Computed values

Compound  Symmetry  System  Functional  Remark  Theoretical band gap [eV]
hexagonal CuIn2O6Sn  P-6m2  under 20 GPa pressure  r2SCAN+rVV10  -  0.00
tetragonal Se2TeY2  I-4m2  under 6 GPa pressure  GW (G0W0 from PBE)  doubtful: the step to a band edge, which was taken from another method's bands, may not hold here  0.96
BN  -  sheet, +2.25% biaxial strain in its plane  HSEsol  -  5.83
monoclinic GeO4Si  P2/c  +1% equibiaxial strain in (001)  DFT-PBE  -  2.76
cubic Al2Rh  Fm-3m  -  WC  -  0.00
hexagonal MoS2Te2W  P-6m2  -0.8% equibiaxial strain in (0001)  rVV10  -  0.00
rhombohedral GaO6ScY2  R3  -  PBE0  -  6.63
orthorhombic HfO8Si2Sn  Pmmm  -  DFT-HSE06  -  3.46